Calculated properties

compound; space group; functional; remark; result
MgPt gate on amorphous Al2O3; -; r2SCAN; "a learned potential made the glass; this method failed a lab check: effective work function on HfO₂"; effective work function 3.79 eV
SnNb10Ta2C4P7; #187; r2SCAN; -; bulk modulus 207 GPa